First-principles data

Q: What does r2SCAN+rVV10 give for spinel Y2CdSe4 [Fd-3m]?
A: The enthalpy of formation is -1.77 eV atom⁻¹.

Task: estimate the r2SCAN+rVV10 result for alpha-GaGeTe.
Answer: enthalpy of formation -0.28 eV atom⁻¹

Q: What does r²SCAN give for ZnIn₂Te₂O₁₀ [P4₂/mnm]?
A: The enthalpy of formation is -1.42 eV atom⁻¹.

Task: estimate the r2SCAN+rVV10 result for Ba₃MgTe₂S₃ [P6₃/mcm].
Answer: enthalpy of formation -1.92 eV atom⁻¹